rock salt hafnium(IV) carbide (Fm-3m, No. 225), S_C, 1 out of 27 by r²SCAN → lattice constant a 4.662 Å, mean distance from the doped site to its 6 nearest neighbours 2.471 Å, change in volume per atom 1.411 %
monoclinic Hf2ZrS4Se2 (C2/m, No. 12) by r²SCAN+D3(BJ) → lattice constant a 13.55 Å, lattice constant b 3.680 Å, lattice constant c 8.745 Å, β of the conventional cell 105.3 °
tetragonal Ti4CN3 (P4/mmm, No. 123) by GGA-PBEsol → lattice constant a 2.988 Å, lattice constant c 8.462 Å, density 5.394 g/cm³, mean distance to the nearest neighbour 2.104 Å, shortest distance between two atoms 2.100 Å
Al3Ni2 (R-3m), Pd substituting for Ni, 7.14% Pd by GGA-PBE → lattice constant a 2.793 Å, lattice constant c 30.87 Å, mean distance from the doped site to its 12 nearest neighbours 2.714 Å, change in volume per atom 1.093 %
cubic CoNi3Al4 (Im-3m, No. 229) by GGA-PBEsol → lattice constant a 5.710 Å
tetragonal strontium hydride chloride (P4/nmm, No. 129) by GGA-PBE → lattice constant a 4.128 Å, lattice constant c 7.029 Å, density 3.440 g/cm³, mean distance to the nearest neighbour 2.701 Å, mean distance from Cl to its 9 nearest neighbours 3.157 Å [experiment: a = 4.1, c = 6.961 Å (PbFCl type), density = 3.48 g/cm³ (PbClF type, 298 K)]
rhombohedral Na3SbSeS3 (R3m, No. 160), Ti_Sb, 1 out of 4 by r²SCAN → lattice constant a 9.992 Å, lattice constant c 6.552 Å, mean distance from the doped site to its 4 nearest neighbours 2.299 Å, change in volume per atom -1.804 %
Al3Zn (Pm-3m), Ni substituting for Al, 1 in 24 by GGA-PBE → lattice constant a 3.997 Å, mean distance from the doped site to its 12 nearest neighbours 2.748 Å, change in volume per atom -2.049 %